Ba$_{2}$NiGe$_{2}$ (barium nickel germanide) (No. 57) was studied in r2SCAN, where its shear modulus equals 14 GPa and its Young's modulus equals 38 GPa.
K$_{2}$GeAs$_{2}$ (No. 72) was studied in r2SCAN, where its shear modulus equals 11 GPa and its Young's modulus equals 28 GPa.
Within r2SCAN, Sn$_{3}$O$_{2}$F$_{2}$ (No. 36) is found to have a shear modulus of 13 GPa and a Young's modulus of 31 GPa.
ordered Cs$_{0.5}$Rb$_{0.5}$ScO$_{2}$ (No. 7) was studied in r2SCAN+rVV10, where its shear modulus equals 19 GPa and its Young's modulus equals 50 GPa.
Th$_{2}$ZrN$_{3}$ (thorium zirconium nitride) (No. 164) was studied in r2SCAN, where its shear modulus equals 108 GPa and its Young's modulus equals 274 GPa.
Within r2SCAN, CrVTi$_{2}$BC$_{3}$ (No. 63) is found to have a shear modulus of 212 GPa and a Young's modulus of 501 GPa.
Within r2SCAN, Cu$_{17}$SiP$_{9}$ (No. 119) is found to have a shear modulus of 47 GPa and a Young's modulus of 126 GPa.
α-Bi2O3 (P21/c) was studied in r2SCAN, where its shear modulus equals 30 GPa and its Young's modulus equals 77 GPa. Experiment gives Bi2O3 (β (tetragonal)) a Young's modulus of 90 GPa (490 nm film on fused quartz, (021) oriented, nanoindentation).